| Compound | Symmetry | Method | Result |
|---|---|---|---|
| Na2Mn2Cl3F3 | R32 | r2SCAN+U | mean electron effective mass 0.48 electron masses |
| PbTcO4 | P21/c | r2SCAN | electrons per atom (filled shells, Pb 6s) 1.8; band centre from the Fermi level (filled shells, Pb 6s) -7.27 eV; electrons per atom (filled shells, Pb 6p) 0.8; band centre from the Fermi level (filled shells, Pb 6p) -5.55 eV; electrons per atom (filled shells, Tc 4d) 4.4; band centre from the Fermi level (filled shells, Tc 4d) -6.27 eV |
| C12H36Cl3CrO6S6 | R-3 | r2SCAN+rVV10 | formation energy -0.40 eV per atom |
| Ba4TiP4 | P42/nmc | r2SCAN+rVV10 | elastic constant (C11) 63.3 GPa; elastic constant (C12) 39.9 GPa; elastic constant (C13) 30.2 GPa; elastic constant (C33) 70.5 GPa; elastic constant (C44) 17.1 GPa; elastic constant (C66) 33.0 GPa |
| La2Cu3Sn6 | Cmcm | r2SCAN | mean Bader charge (La) 1.45 e; mean Bader charge (Cu) -0.38 e; mean Bader charge (Sn) -0.29 e |
| LaPt2GaSi | P4/nmm | r2SCAN | permittivity at 633 nm (ε1) -3.2; permittivity at 633 nm (ε2) 12 |
| Ba2Mg12Si7 | P-3 | HSE06 | calculated least direct gap 0.62 eV; calculated band gap with spin-orbit coupling 0.44 eV |
| La2RuGe3 | Fmmm | r2SCAN | mean Bader basin volume (La) 22.6 Å³; mean Bader basin volume (Ru) 24.2 Å³; mean Bader basin volume (Ge) 23.0 Å³ |